First-principles data

Compound	Space group	Theory	Remark	Energy relative to the composition-weighted average of Ba4Hg2AsP3 and Ba4Zn2AsP3 in their P1 forms [meV per atom]
Ba4ZnHgAsP3	P1, triclinic	r²SCAN0	doubtful: it includes the strain energy of another functional's geometry	8.962
Ba8Zn3HgAs2P6	P1, triclinic	PBEsol	-	3.336